First-principles data

BiLa₂Rb₃Se₆ in C2/m, No. 12
functional: r2SCAN+rVV10
average electron effective mass: 0.95 m0

Ba₃Br₂Gd₂O₅ in I4/mmm, No. 139
functional: r2SCAN meta-GGA
average electron effective mass: 0.74 m0

Cl₆LiPb₂Rb in R3, No. 146
functional: r2SCAN+rVV10
average electron effective mass: 1.00 m0

O₁₁Sr₃Te₄ in P1̄, No. 2
functional: r2SCAN meta-GGA
average electron effective mass: 1.90 m0

β-Ag₂HgI₄
functional: r2SCAN+rVV10
average electron effective mass: 0.27 m0

CaIrO₆Pt in P3̄1c, No. 163
functional: r2SCAN meta-GGA
average electron effective mass: 7.50 m0

AcH₈KZn₂ in P3̄, No. 147
functional: r2SCAN meta-GGA
average electron effective mass: 1.40 m0

δ1-LiO₄PZn
functional: r2SCAN meta-GGA
average electron effective mass: 0.54 m0

Cl₈MgNa₂Pu in P2/m, No. 10
functional: r2SCAN+rVV10
average electron effective mass: 10.00 m0

Pb2O3 in R-3
functional: r2SCAN meta-GGA
average electron effective mass: 1.20 m0

Na₃O₈PdSc₃ in R3̄m, No. 166
functional: r2SCAN meta-GGA
average electron effective mass: 1.10 m0

K₂PaS₄Sr in P2/m, No. 10
functional: r2SCAN+rVV10
average electron effective mass: 6.20 m0